Formula & Symmetry & Theory & Magnetic moment [Bohr magnetons per atom] \\
\hline
SrRh & Pnma, No. 62 & r2SCAN & 0.0 \\
LiCe2AgO2Te2 & P-4m2 & r2SCAN & 0.2 \\
BaLa$_{2}$IrO$_{6}$(O$_{2}$) & P2/m, No. 10 & r2SCAN & 0.0 \\
RbYbS2 & R-3m & r2SCAN+rVV10 & 0.0 \\
La2MnVO6 & P21/c & r2SCAN+U & 0.6 \\
BaGd2ZnO5 & Pnma & r2SCAN & 0.0 \\
Mg$_{11}$Co$_{2}$ & I-43m, No. 217 & r2SCAN & 0.0 \\
V$_{2}$RuRh$_{3}$ & P2/m, No. 10 & r2SCAN & 0.0 \\